First-principles data

Q: What does r²SCAN give for SrTaAsO6 (space group P312)?
A: The rms displacement at 298 K (Sr, c) is 0.075 Å, the rms displacement at 298 K (Sr, perpendicular to c) is 0.098 Å, the rms displacement at 298 K (Ta, c) is 0.100 Å, the rms displacement at 298 K (Ta, perpendicular to c) is 0.061 Å, the rms displacement at 298 K (As, c) is 0.080 Å and the rms displacement at 298 K (As, perpendicular to c) is 0.062 Å.

Task: estimate the r²SCAN+U shifted to the HSE06 gap result for SrV₄O₁₀ (space group #8).
Answer: direct absorption at 589 nm 16 per μm

Task: estimate the r²SCAN result for AlB2-type TaB2 (space group P6/mmm).
Answer: width of hyperbolic range 0.00 eV

Task: estimate the r²SCAN result for the Mössbauer hyperfine parameters of 197Au in SrCa₃Au₄ (space group #123).
Answer: quadrupole splitting (Au) 0.44 mm/s, field gradient Vzz (Au) 3.93 ×10²¹ V/m² and field gradient's asymmetry (Au) 0.58

Q: What does r²SCAN give for TiCo₃Zn₂ (space group #65)?
A: The energy above hull is 53 meV/atom.

Q: What does r²SCAN+U+rVV10 shifted to the HSE06 gap give for LiFe₂Br₈ (space group #2)?
A: The calculated onset above band gap is 0.02 eV, the onset of direct absorption at 10 per μm is 1.47 eV, the direct absorption at 589 nm is 6.2 per μm and the efficiency of an ideal solar cell 0.5 μm thick by direct absorption is 32.9 %.

Q: What does r²SCAN give for BaV₂As₂ (space group #139)?
A: The Neel temperature is 421 K, the mean field temperature is 723 K, the magnon bandwidth is 273 meV and the fastest magnon speed is 96 km/s.

Q: What does r²SCAN give for the Mössbauer hyperfine parameters of 193Ir in Y₂IrSn₂ (space group #12)?
A: The quadrupole splitting (Ir) is 2.28 mm/s, the field gradient Vzz (Ir) is 13.7 ×10²¹ V/m² and the field gradient's asymmetry (Ir) is 0.70.